W7Mo [P-4m2], -1.6% uniaxial strain along [001] / GFN1-xTB (tight binding) / cell volume per atom 17.6 Å^3/atom
AgCuIn [Cm], +3% biaxial strain in the (001) plane / r2SCAN meta-GGA / cell volume per atom 17.0 Å^3/atom